Computed values

With DFT (r2SCAN), we obtain for Ta5W2C7 (space group R-3m) (+0.75% biaxial strain in the (0001) plane) a unit cell dimension a of 3.160 angstrom, a length of lattice vector c of 53.42 angstrom, a crystal density of 14.63 g/cm^3, an average nearest-neighbor distance of 2.211 angstrom, a minimum first-shell coordination distance d_min of W of 2.168 angstrom and a distance from W to its farthest first-shell neighbor of 2.236 angstrom.